First-principles data

| crystal | space group | system | theory | remark | result | measured |
|---|---|---|---|---|---|---|
| SrCaNBr | R3m | - | BLYP+D3(BJ) | doubtful | hole mass (harmonic mean over directions) 2.386 m_e | - |
| AgFeO6Sr2 | R-3 | - | hybrid DFT (HSE06) | - | net magnetic moment 0.42 μB per atom | - |
| alpha-O2Pb | Pbcn | - | LAK | - | theoretical band gap 0.00 eV | O2Pb (β, P42/mnm): optical gap = 1.7 eV |
| In2Pt3Sr | P6/mmm | using the SrPt3Al2 cell parameters | hybrid DFT (HSE06) | - | lowest optical phonon at the zone centre (negative if imaginary) 15.38 cm⁻¹ | - |
| BaHfP2O8 | P-3m1 | - | r2SCAN+rVV10 | doubtful | hole mass (harmonic mean over directions) 2.776 m_e | - |
| Hf2Ti2O | P4/mmm | -1% uniaxial strain along [110] | hybrid DFT (HSE06) | - | volume 16.0 Å³ per atom | - |
| InPdRhZn | F-43m | - | LDA (VWN) | - | density of states within about 0.2 eV of the Fermi level 0.500 states/eV per atom; mean Fermi velocity 5.280 10⁵ m/s | - |
| Ag3AuCsP2Rb | Cm | - | HISS+SOC | - | volume 33.1 Å³ per atom | - |
| S3SeTaTi | P3m1 | - | RPA@r2SCAN | - | formation energy -1.28 eV per atom | - |
| NiRuTiZn | Pmmm | using the ScRuNiZn cell parameters | optPBE-vdW | - | theoretical band gap 0.00 eV | - |
| Zr3S2Se4 | P-3m1 | -2% biaxial strain in the (0001) plane | r2SCAN+D3(BJ) | - | energy relative to the unstrained cell 9.562 meV/atom; mean in-plane stress, positive in tension -3.221 GPa | - |
| CuMg2Sn | F-43m | - | DFT (LDA) | doubtful | mean Fermi velocity 9.853 10⁵ m/s | - |
| GaLa2Pt | Amm2 | - | DFT (r2SCAN) | - | lowest optical phonon at the zone centre (negative if imaginary) 64.50 cm⁻¹ | - |
| TiIrAgGa | F-43m | - | MS0 | - | formation energy -0.44 eV per atom | - |
| Li3InAg2At6 | P31m | - | PET-MAD-S 1.6 (machine-learned potential) | - | volume 40.2 Å³ per atom | - |
| ordered Hf0.5Ti0.5Ag | P4mm | - | DFT (PBEsol) | - | elastic constant C13 112.9 GPa; elastic constant C33 166.8 GPa; elastic constant C44 87.79 GPa; Poisson's ratio (Hill average) 0.311; longitudinal speed of sound in a polycrystal 4.475 km/s; transverse speed of sound in a polycrystal 2.345 km/s | - |